compound & symmetry & theory & remark & E_f [eV per atom] \\
\hline
GePdS4 & C2/m & rVV10 & - & -0.35 \\
Te2TlY & R3m & BLYP & - & -1.15 \\
La4SSe2Sn & I4/mmm & r2SCAN+D3(BJ) & - & -2.01 \\
Al2Ga3InSb6 & Cm & PBEsol+D3 & doubtful: it includes the strain energy of another functional's geometry & -0.10 \\
AgAlCaZn2 & Imm2 & SCAN & doubtful: it includes the strain energy of another functional's geometry & -0.29 \\
GeSeTe & C2/m & rVV10 & - & -0.06 \\
Al2Au2Se3Te & C2 & GGA-PBEsol & - & -0.39 \\
Zn5S3SeTe & R3m & optPBE-vdW & doubtful: it includes the strain energy of another functional's geometry & -0.74 \\